Crystal, Symmetry, Method, Result
In2SiS4, C2/m, hybrid DFT (HSE06), "hole Fermi surface complexity factor (HSE06) 7.4; smallest principal hole effective mass (HSE06) 0.18 mₑ; largest principal hole effective mass (HSE06) 1.75 mₑ; smallest HSE06-calculated vertical energy distance from the hole band to the next band near the VB edge 1.73 eV; assured HSE06 complexity factor for holes 3.2; assured m*_DOS,h (HSE06) 1.01 mₑ"
Sc3InS6, R3, hybrid DFT (HSE06), "hole Fermi surface complexity factor (HSE06) 1.0; smallest principal hole effective mass (HSE06) 0.50 mₑ; largest principal hole effective mass (HSE06) 1.21 mₑ; smallest HSE06-calculated vertical energy distance from the hole band to the next band near the VB edge 0.00 eV; assured HSE06 complexity factor for holes 1.0; assured m*_DOS,h (HSE06) 0.82 mₑ"
defect chalcopyrite zinc gallium selenide, I-4, hybrid DFT (HSE06), "hole Fermi surface complexity factor (HSE06) 1.5; smallest principal hole effective mass (HSE06) 0.79 mₑ; largest principal hole effective mass (HSE06) 0.80 mₑ; smallest HSE06-calculated vertical energy distance from the hole band to the next band near the VB edge 0.02 eV; assured HSE06 complexity factor for holes 1.5; assured m*_DOS,h (HSE06) 1.03 mₑ"
Ag2CdGeS4, Pc, hybrid DFT (HSE06), "hole Fermi surface complexity factor (HSE06) 1.6; smallest principal hole effective mass (HSE06) 1.13 mₑ; largest principal hole effective mass (HSE06) 1.67 mₑ; smallest HSE06-calculated vertical energy distance from the hole band to the next band near the VB edge 0.01 eV; assured HSE06 complexity factor for holes 1.6; assured m*_DOS,h (HSE06) 1.93 mₑ"
silver thioarsenate, Pmn2_1, hybrid DFT (HSE06), "hole Fermi surface complexity factor (HSE06) 2.8; smallest principal hole effective mass (HSE06) 0.82 mₑ; largest principal hole effective mass (HSE06) 4.29 mₑ; smallest HSE06-calculated vertical energy distance from the hole band to the next band near the VB edge 0.00 eV; assured HSE06 complexity factor for holes 2.8; assured m*_DOS,h (HSE06) 3.20 mₑ"
Cd5TeS4, I-4m2, hybrid DFT (HSE06), "hole Fermi surface complexity factor (HSE06) 2.0; smallest principal hole effective mass (HSE06) 0.39 mₑ; smallest HSE06-calculated vertical energy distance from the hole band to the next band near the VB edge 0.34 eV; assured HSE06 complexity factor for holes 1.9; assured m*_DOS,h (HSE06) 0.90 mₑ"
AgAl3As2Te2, P-4m2, hybrid DFT (HSE06), "hole Fermi surface complexity factor (HSE06) 2.1; smallest principal hole effective mass (HSE06) 0.46 mₑ; largest principal hole effective mass (HSE06) 2.91 mₑ; smallest HSE06-calculated vertical energy distance from the hole band to the next band near the VB edge 0.14 eV; assured HSE06 complexity factor for holes 0.9; assured m*_DOS,h (HSE06) 0.54 mₑ"
Cu2GaAlSeS3, P1, hybrid DFT (HSE06), "hole Fermi surface complexity factor (HSE06) 1.2; smallest principal hole effective mass (HSE06) 0.47 mₑ; largest principal hole effective mass (HSE06) 1.77 mₑ; smallest HSE06-calculated vertical energy distance from the hole band to the next band near the VB edge 0.07 eV; assured HSE06 complexity factor for holes 1.2; assured m*_DOS,h (HSE06) 0.93 mₑ"
CdZn4Se5, R3m, hybrid DFT (HSE06), "hole Fermi surface complexity factor (HSE06) 1.5; smallest principal hole effective mass (HSE06) 0.43 mₑ; smallest HSE06-calculated vertical energy distance from the hole band to the next band near the VB edge 0.15 eV; assured HSE06 complexity factor for holes 1.5; assured m*_DOS,h (HSE06) 0.83 mₑ"
Ag2Al2Te3S, C2, hybrid DFT (HSE06), "hole Fermi surface complexity factor (HSE06) 1.1; smallest principal hole effective mass (HSE06) 0.28 mₑ; largest principal hole effective mass (HSE06) 1.40 mₑ; smallest HSE06-calculated vertical energy distance from the hole band to the next band near the VB edge 0.13 eV; assured HSE06 complexity factor for holes 1.1; assured m*_DOS,h (HSE06) 0.56 mₑ"
AgCd2InS4, Cm, hybrid DFT (HSE06), "hole Fermi surface complexity factor (HSE06) 3.2; smallest principal hole effective mass (HSE06) 0.35 mₑ; largest principal hole effective mass (HSE06) 19.58 mₑ; smallest HSE06-calculated vertical energy distance from the hole band to the next band near the VB edge 0.15 eV; assured HSE06 complexity factor for holes 2.8; assured m*_DOS,h (HSE06) 1.70 mₑ"
BaYCuTe3, Cmcm, hybrid DFT (HSE06), "hole Fermi surface complexity factor (HSE06) 0.9; smallest principal hole effective mass (HSE06) 0.26 mₑ; largest principal hole effective mass (HSE06) 0.75 mₑ; smallest HSE06-calculated vertical energy distance from the hole band to the next band near the VB edge 0.10 eV; assured HSE06 complexity factor for holes 0.9; assured m*_DOS,h (HSE06) 0.36 mₑ"
BaZrN2, P4/nmm, hybrid DFT (HSE06), "hole Fermi surface complexity factor (HSE06) 1.6; smallest principal hole effective mass (HSE06) 0.46 mₑ; largest principal hole effective mass (HSE06) 3.68 mₑ; smallest HSE06-calculated vertical energy distance from the hole band to the next band near the VB edge 0.00 eV; assured HSE06 complexity factor for holes 1.6; assured m*_DOS,h (HSE06) 0.88 mₑ"
CuGa2AsSe2, I-4m2, hybrid DFT (HSE06), "hole Fermi surface complexity factor (HSE06) 0.8; smallest principal hole effective mass (HSE06) 0.52 mₑ; largest principal hole effective mass (HSE06) 0.70 mₑ; smallest HSE06-calculated vertical energy distance from the hole band to the next band near the VB edge 0.06 eV; assured HSE06 complexity factor for holes 0.8; assured m*_DOS,h (HSE06) 0.49 mₑ"
Zn4Te3Se, P-43m, hybrid DFT (HSE06), "hole Fermi surface complexity factor (HSE06) 1.9; smallest principal hole effective mass (HSE06) 0.49 mₑ; largest principal hole effective mass (HSE06) 0.49 mₑ; smallest HSE06-calculated vertical energy distance from the hole band to the next band near the VB edge 0.00 eV; assured HSE06 complexity factor for holes 1.9; assured m*_DOS,h (HSE06) 0.77 mₑ"
Tl2CdSnTe4, I-42m, hybrid DFT (HSE06), "hole Fermi surface complexity factor (HSE06) 1.4; smallest principal hole effective mass (HSE06) 0.36 mₑ; largest principal hole effective mass (HSE06) 1.86 mₑ; smallest HSE06-calculated vertical energy distance from the hole band to the next band near the VB edge 0.44 eV; assured HSE06 complexity factor for holes 1.4; assured m*_DOS,h (HSE06) 0.61 mₑ"